Simulation summary

- 1T-tantalum disulfide, -1% uniaxial strain along [11-20]: r2SCAN+D3(BJ) calculated bandgap 0.00 eV
- tetragonal Zr$_2$N$_2$O (space group I4/mmm), +3% biaxial strain in the (100) plane: DFT-LDA cell volume per atom 17.3 Å³/atom
- tetragonal TiAlNaSe$_4$ (space group I-4): DFT (PBEsol) calculated bandgap 1.42 eV
- orthorhombic ordered BaZn$_{0.5}$Cd$_{0.5}$ (space group Imm2): PET-OMat-S (machine-learned potential) formation energy from the elements -0.18 eV/atom
- trigonal YCa$_2$Te$_3$ (space group P-3m1): DFT (PBEsol) compression modulus 49 GPa
- cubic Bi$_2$BaO$_4$ (space group Fd-3m), on the lattice of BaLu2O4: LAK effective mass of electrons 0.42 m0
- rhombohedral potassium tantalate (space group R-3): DFT (PBEsol) aggregate shear-wave velocity V$_S$ 2.439 km/s, Debye temperature Θ$_D$ from the average sound velocity 328.2 K; vs measured: KTaO3 (cubic perovskite, Pm-3m): Debye temperature 594 K (from elastic constants)
- tetragonal Sn$_2$CrO$_6$ (space group P4$_2$/mnm): r2SCAN meta-GGA (remark: doubtful) reflectance at 589 nm 12.86 %, imaginary refractive index (589 nm) 0.443